Simulation summary

rhombohedral Bi2Te3 [R-3m], Mg(i) center by DD-RSH-CAM → distance from the Mg atom to its nearest neighbour, Te (charge +2) 2.92 Å